Calculated properties

formula & space group & case & functional & remark & result \\
\hline
Ag$_{2}$NiSn(100) slab & P4/nmm, #129 & 6.3 Å thick film & PBE & - & work function 4.49 eV \\
NaHg & Cmcm & (001) surface, 10.7 Å film & r2SCAN & doubtful: it includes the strain energy of another functional's geometry & surface energy 0.31 J/m2 \\
MnSnCl6 & R3 & sheet, 2 layers & PBE & doubtful: the reference from which the result counts may be unsound & ionization energy 6.12 eV \\
rock-salt HfC & Fm-3m & (001) surface, 4.6 Å film & PBEsol & doubtful & density of states within about 0.2 eV of the Fermi level 0.123 states/eV per atom \\
CHf$_{3}$N$_{2}$ & P$\bar{3}$m1, #164 & neutral hafnium vacancy (next to 6 N), supercell of 24 atoms & r2SCAN & - & density of states within about 0.4 eV of the Fermi level 0.155 states/eV per atom \\
CuTa$_{3}$(111) slab & Pm$\bar{3}$m, #221 & 4.6 Å thick film & PW91 & doubtful: it includes the strain energy of another functional's geometry & surface energy 2.43 J/m2 \\
Cd4Hg2S3Se3 & P3m1 & neutral Hg-on-Cd antisite (site 2 of 4), 36-atom cell & PBE+D3(BJ) & - & calculated gap between filled and empty levels 0.022 eV \\
HfS$_{4}$Zr & P2$_{1}$/m, #11 & indium incorporated on the zirconium sublattice, 1/4 substitution & PBE & doubtful: it includes the strain energy of another functional's geometry & substitution energy 4.67 eV \\